Calculated properties

With HSE06+D3(BJ), we obtain for La2YCl3 (C2/m) an electronic DOS in a window of about ±0.4 eV centered on the Fermi energy of 0.470 states/eV per atom and a highest phonon frequency at q = 0 for the cell used in the calculation of 274.9 cm^-1.
With r2SCAN, we obtain for tetragonal CsKRb2Na4Te4 (I4mm) a ΔEf of -1.2 eV per atom.
Calculations on trigonal CdHg4Zn3S8 (P3m1) with r2SCAN yield a cell parameter a of 4.019 angstrom, a lattice constant c of 26.79 angstrom, a mass density of 6.059 g cm⁻³ and a mean NN distance of 2.444 angstrom.
Calculations on rhombohedral Y2GaTe (R-3m) with PBEsol yield a ΔEf of -1.0 eV per atom.
Calculations on tetragonal CsPbBr3 (I4/mcm) with r2SCAN yield a calculated lowest direct bandgap of 2.215 eV.
With PBEsol, we obtain for rhombohedral YSbO3 (R3m) (lattice fixed to that of InSbO3) a calculated lowest direct bandgap of 3.433 eV.
With r²SCAN+rVV10, we obtain for monoclinic KAgZn3S4 (Cm) a ΔEf of -0.9 eV per atom.
Calculations on monoclinic PbCdSSe (C2/m) with SevenNet-0 (machine-learned potential) yield a bulk modulus of 47 GPa.
Calculations on orthorhombic TaV2Ir3Rh3Zn3 (Imm2) with MACE-MPA-0 (machine-learned potential) yield a bulk modulus of 233 GPa.
Calculations on tetragonal MgSeO4 (I-4) with PBEsol yield a static dielectric constant ε0 of 4.
With PET-OMat-S (machine-learned potential), we obtain for cubic YScCuAg (F-43m) a ΔEf of -0.3 eV per atom.
Calculations on orthorhombic TiCu5 (Cmmm) (lattice fixed to that of TiPt5) with AM05 yield an electronic DOS in a window of about ±0.2 eV centered on the Fermi energy of 0.922 states/eV per atom.
With PBEsol, we obtain for L12 PtPd3 (Pm-3m) ((001)-plane biaxial strain: -1%) a minimum optical phonon frequency ω_min at the Γ point (imaginary modes negative) of 137.2 cm^-1.
With PET-OMat-S (machine-learned potential), we obtain for cubic Mn3CdN (Pm-3m) (remark: not the ground state) a bulk modulus of 110 GPa.
With r2SCAN, we obtain for cubic Sr3MgN (Pm-3m) a calculated electronic band gap of 0.0 eV.
Calculations on AgBSe2 (C2/m) with optB88-vdW (remark: doubtful: it includes the strain energy of another functional's geometry) yield a ΔEf of -0.1 eV per atom.